compound	functional	remark	result
cubic NbN(100) on orthorhombic Ag<sub>2</sub>BaSnS<sub>4</sub>(001)	r2SCAN+rVV10	this method failed a lab check: work of separation	interface separation energy 0.821 J m⁻²
ZrO<sub>2</sub>(210) (polar orthorhombic hafnia type)/Rh(001) interface	r2SCAN+rVV10	this method failed a lab check: a work of adhesion's change between two substrates	work of interfacial separation per unit area 1.73 J m⁻²; min(W<sub>sep</sub>, 2γ_metal) 1.73 J m⁻²; contact angle 116 deg
orthorhombic Y<sub>3</sub>TaO<sub>7</sub>(110) on hexagonal MoTe<sub>2</sub>(0001)	r2SCAN+rVV10	-	interface separation energy 0.487 J m⁻²; shortest film–substrate distance 3.22 Å; interfacial dipole shift 0.120 eV
Ni(111) on BaWO4(001) (scheelite structure)	r2SCAN+rVV10	this method failed a lab check: a work of adhesion's change between two substrates	work of interfacial separation per unit area 0.750 J m⁻²; min(W<sub>sep</sub>, 2γ_metal) 0.748 J m⁻²; contact angle 134 deg